Simulation summary

[DFT (PBEsol)] intermetallic AgCu4NiAl2 (Pm): N(E) within ~0.2 eV of EF = 0.351 states/eV per atom
[vdW-DF2] Lu2GeTe (I-42d), cell parameters taken from In2GeTe: computed electronic band gap = 0.34 eV
[SevenNet-0 (machine-learned potential)] intermetallic TaRhCoPt (Pmmm), -0.5% axial strain in the [001] direction: cell volume per atom = 14.4 Å³/atom
[DFT (PBEsol)] intermetallic NbMnPt4Al2 (P4/mmm), cell parameters taken from CrMnPt4Al2: computed electronic band gap = 0.00 eV
[DFT (r2SCAN)] GaIn2P2As (Immm), at a pressure of 5 GPa (remark: doubtful): Im(ñ) at 589 nm = 1.642
[MACE-MPA-0 (machine-learned potential)] Hg3Zn2S5 (mercury zinc sulfide) (I-4m2): cell volume per atom = 24.1 Å³/atom
[PET-OMat-S (machine-learned potential)] Ti8C2N3 (C2/m), +1.5% biaxial strain in the (001) plane: E(ε) − E(0) = 5.400 meV per atom, mean in-plane stress σ∥ (positive = tensile) = 4.580 GPa
[hybrid DFT (HSE06)] RbCaH3 (rubidium calcium hydride) (Pm-3m), +0.8% (001) biaxial strain (remark: doubtful): hole conductivity effective mass (directional harmonic mean) = 1.786 m0